pristine (010) facet of β-phase Ga2O3, surface Ga atom (bonded to 3 O, and to Cl of the adsorbate; 0.1 Å below the adsorbate-free surface's top heavy atom; Ga-O 1.81 to 1.87 Å, Ga-adsorbate Cl 2.31 Å) beside reacted SiMe3Cl (split into C3H9Si (on O) and Cl (on Ga)), coverage 0.73 per nm²; HSE06 ΔSCF on r2SCAN+rVV10 geometries (remark: its lab check passed, but had no case like this; the surface is metastable, as it has a lower form; its calibration, in a metal, may not carry over; other products may be lower); core-level Ga 2p3/2 binding energy (from the vacuum level of the adsorbate-free surface, calibrated to one measured line) 1124.10 eV